| crystal | method | remark | result |
|---|---|---|---|
| amorphous germanium silicon lanthanum oxide (Si/(Ge+Si+La) = 0.27, La/(Ge+Si+La) = 0.23) | r2SCAN with HSE06's shift | a learned potential made the glass | theoretical Tauc gap 5.28 eV; refractive index at 633 nm 1.737 |
| amorphous Ti83Zr17 oxide | r2SCAN with HSE06's shift | a learned potential made the glass | theoretical Tauc gap 4.01 eV; refractive index at 633 nm 2.421 |
| amorphous tantalum tellurium oxide (Te/(Ta+Te) = 0.28) | r2SCAN with HSE06's shift | a learned potential made the glass | theoretical Tauc gap 4.25 eV; refractive index at 633 nm 2.124 |
| amorphous hafnium aluminum zirconium oxide (Al/(Hf+Al+Zr) = 0.29, Zr/(Hf+Al+Zr) = 0.23) | r2SCAN with HSE06's shift | a learned potential made the glass | theoretical Tauc gap 5.43 eV; refractive index at 633 nm 2.035 |
| amorphous lanthanum aluminum silicon oxide (Al/(La+Al+Si) = 0.12, Si/(La+Al+Si) = 0.12) | r2SCAN with HSE06's shift | a learned potential made the glass | theoretical Tauc gap 5.28 eV; refractive index at 633 nm 1.988 |
| amorphous silicon boron magnesium aluminum oxide (B/(Si+B+Mg+Al) = 0.24, Mg/(Si+B+Mg+Al) = 0.19, Al/(Si+B+Mg+Al) = 0.07) | r2SCAN with HSE06's shift | a learned potential made the glass | theoretical Tauc gap 6.75 eV; refractive index at 633 nm 1.526 |
| a-Ge–Sb–Te (34 at.% Ge, 12 at.% Sb and 54 at.% Te) | r2SCAN with HSE06's shift | a learned potential made the glass; this method failed a lab check: Tauc gap, between like materials | theoretical Tauc gap 0.404 eV |
| a-Ge–Sb–P–Te (23 at.% Ge, 28 at.% Sb, 14 at.% P and 35 at.% Te) | r2SCAN with HSE06's shift | a learned potential made the glass; this method failed a lab check: Tauc gap, between like materials | theoretical Tauc gap 0.375 eV |
| amorphous Si54Al26Y14B6 oxynitride with 45% N | r2SCAN with HSE06's shift | a learned potential made the glass | theoretical Tauc gap 4.85 eV; refractive index at 633 nm 1.850 |
| amorphous zirconium lanthanum aluminum oxide (La/(Zr+La+Al) = 0.31, Al/(Zr+La+Al) = 0.3) | r2SCAN with HSE06's shift | a learned potential made the glass | theoretical Tauc gap 5.38 eV; refractive index at 633 nm 2.005 |
| amorphous Ti47Zn27Ta15Ge11 oxide | r2SCAN with HSE06's shift | a learned potential made the glass | theoretical Tauc gap 4.22 eV; refractive index at 633 nm 2.187 |
| a-Zr-Ge-Hf-O (cation ratio Zr:Ge:Hf = 90:5:5) | r2SCAN with HSE06's shift | a learned potential made the glass | theoretical Tauc gap 5.04 eV; refractive index at 633 nm 2.181 |
| amorphous hafnium yttrium aluminum oxide (Y/(Hf+Y+Al) = 0.35, Al/(Hf+Y+Al) = 0.11) | r2SCAN with HSE06's shift | a learned potential made the glass | theoretical Tauc gap 5.49 eV; refractive index at 633 nm 2.030 |
| amorphous silicon aluminum calcium oxide (Al/(Si+Al+Ca) = 0.37, Ca/(Si+Al+Ca) = 0.11) | r2SCAN with HSE06's shift | a learned potential made the glass | theoretical Tauc gap 6.64 eV; refractive index at 633 nm 1.550 |
| amorphous Ga15Ge13Te72 | r2SCAN with HSE06's shift | a learned potential made the glass; this method failed a lab check: Tauc gap, between like materials | theoretical Tauc gap 0.622 eV |
| a-Sn-Hf-O (cation ratio Sn:Hf = 80:20) | r2SCAN with HSE06's shift | a learned potential made the glass | theoretical Tauc gap 2.76 eV; refractive index at 633 nm 2.064 |